{"formula": "ZrPo", "sg": "P63/mmc", "case": "+0.5% strain applied along the [1-100] axis", "xc": "r²SCAN", "minimum optical phonon frequency ω_min at the Γ point (imaginary modes negative) [cm^-1]": 92.22}